Computed values

Within LDA, a MoS2/WS2/MoS2 van der Waals heterostructure with the bottom-to-top stacking sequence AbA/BcB/CaC (sites lettered from the bottom, anions in capitals, strained to a common lattice) (remark: not checked against measurements; the LDA lacks long-range dispersion) is found to have an interlayer E_bind (per interface) of 12.33 meV/Å². Within rev-vdW-DF2, bilayer α-In2Se3 (tetrahedral sides facing away from each other) sliding from AbBcA BaCcB to AbBcA CbAaC stacking (at +2% biaxial strain, sites lettered from the bottom, anions in capitals) (remark: not checked against measurements; sensitive to the choice of valence shells) is found to have an interlayer adhesion energy of 17.50 meV/Å² and an ideal interlayer shear strength of 394 MPa. a 3-layer stack of GaSe in AbbA BccB AbbA stacking (sites lettered from the bottom, anions in capitals) was studied in LDA (remark: not checked against measurements; the LDA lacks long-range dispersion), where its interlayer E_bind (per interface) equals 8.90 meV/Å². Within optB86b-vdW, a 180°-twisted (antiparallel) PtS2 bilayer whose stacking slides from AbC AcB to AbC BaC (sites lettered from the bottom, anions in capitals) (remark: not checked against measurements; sensitive to the choice of valence shells) is found to have an interlayer adhesion energy of 23.44 meV/Å², an interlayer sliding barrier of 24.70 meV per unit cell, a sliding energy barrier per unit area of 2.271 meV/Å² and an ideal interlayer shear strength of 565 MPa. a bilayer of α-In2Se3-type Ga2Se3 (fourfold side down) on α-In2Se3-type Ga2Se3 (fourfold side up) sliding from AcBbA BcCaB to AcBbA CaAbC stacking (sites lettered from the bottom, anions in capitals) was studied in LDA (remark: not checked against measurements; the LDA lacks long-range dispersion), where its interlayer adhesion energy equals 9.12 meV/Å². monolayer WSe2 sandwiched between two MoSe2 monolayers with the bottom-to-top stacking sequence AbA CaC AcA (sites lettered from the bottom, anions in capitals, strained to a common lattice) was studied in LDA (remark: not checked against measurements; the LDA lacks long-range dispersion), where its interlayer E_bind (per interface) equals 13.12 meV/Å². a 180°-twisted (antiparallel) SnS2 bilayer whose stacking slides from AbC AcB to AbC BaC (at +4% biaxial strain, sites lettered from the bottom, anions in capitals) was studied in rev-vdW-DF2 (remark: not checked against measurements; sensitive to the choice of valence shells), where its interlayer adhesion energy equals 17.15 meV/Å², its interlayer sliding barrier equals 26.13 meV per unit cell, its sliding energy barrier per unit area equals 2.064 meV/Å² and its ideal interlayer shear strength equals 473 MPa. a parallel bilayer of PtSe2 on HfS2 sliding from AbC AbC to AbC BcA stacking (sites lettered from the bottom, anions in capitals, strained to a common lattice) was studied in LDA (remark: not checked against measurements; the LDA lacks long-range dispersion), where its interlayer binding energy (in AbC AbC stacking) equals 13.07 meV/Å². Within optB86b-vdW, a single ZrS2 sheet on a polar monolayer Ga2Se3 substrate of the α-In2Se3 structure type (1×1 on 1×1 cells, the polar layer strained to fit, the polar layer's dipole away from ZrS2, which lies on its sixfold side) (remark: not checked against measurements) is found to have an interlayer adhesion energy of 22.06 meV/Å² and an interlayer spacing d (between the facing atomic planes) of 3.010 Å. Within LDA, parallel-aligned bilayer H-MoTe2 during the sliding transition from AbA-BcB to AbA-CaC (at -1% biaxial strain, sites lettered from the bottom, anions in capitals) (remark: not checked against measurements; the LDA lacks long-range dispersion) is found to have an interlayer adhesion energy of 13.45 meV/Å². Within rev-vdW-DF2, a single BN sheet on a polar monolayer Al2Se3 substrate of the α-In2Se3 structure type (√7×√7 on √3×√3 cells, rotated by 11°, the polar layer strained to fit, the polar layer's dipole away from BN, which lies on its sixfold side) (remark: not checked against measurements) is found to have an interlayer adhesion energy of 15.35 meV/Å², an interlayer spacing d (between the facing atomic planes) of 3.460 Å and an electrostatic potential step ΔV (upper minus lower vacuum) of -1.532 V. a 5-layer stack of BN in Ab Ca Bc Ab Ba stacking (sites lettered from the bottom, anions in capitals) was studied in LDA (remark: not checked against measurements; the LDA lacks long-range dispersion), where its interlayer E_bind (per interface) equals 10.22 meV/Å².